Computed values

PBEsol gives an antimony-for-germanium substitution (SbGe) (site 1 of 4) in trigonal Ni$_6$PtGe$_4$ in P3m1, No. 156 (1-in-12 replacement) a ΔE$_{sub}$ of -0.02 eV.
BEEF-vdW gives the neutral nickel vacancy (VNi) (10-fold site) in orthorhombic Ni$_8$Sn$_2$Sb in Immm, No. 71 (33-atom host supercell, chemical potentials taken from the elemental phases) (remark: doubtful: it includes the strain energy of another functional's geometry) a formation enthalpy of 0.30 eV.
HSE06+D3 predicts that a sheet of orthorhombic GeSSe in Pmm2, No. 25 (layer number N = 1) (remark: doubtful) has a VBM depth below vacuum of 5.15 eV.
HSE06 gives the neutral barium vacancy (VBa) in orthorhombic BaCaCdSb$_2$ in Cmc2$_1$, No. 36 (calculated in a cell of 30 atoms) a calculated widest band gap in the vicinity of the Fermi level of 0.700 eV and a calculated E$_{LUMO}$ − E$_{HOMO}$ of 0.000 eV.
PET-OMat-S (machine-learned potential) gives ScRu4Sn3 in I4/mmm an elastic stiffness coefficient c$_{44}$ of 75.18 GPa, a ν$_{VRH}$ of 0.287, a longitudinal sound speed in the polycrystalline material of 5.346 km s⁻¹, a polycrystalline shear wave velocity of 2.923 km s⁻¹ and a θ$_D$ from the mean sound velocity of 380.1 K.
r2SCAN gives the tetragonal ScFe$_4$Si$_2$ (001) surface in P4$_2$/mnm, No. 136 (5.6 Å slab) a magnetization M of 1.35 μB/atom.
HSE06 predicts that the hexagonal BaRh$_2$In (10-10) surface in P6$_3$/mmc, No. 194 (12.0 Å slab) (remark: doubtful: it includes the strain energy of another functional's geometry) has a surface energy σ of 1.09 J m⁻².
mTASK predicts that a neutral Sn-on-Mn antisite in MnB2SnO6 in R-3 (40-atom cell) has a total magnetic moment per cell of 15 μB and a maximum site-projected spin moment of 4.719 μB.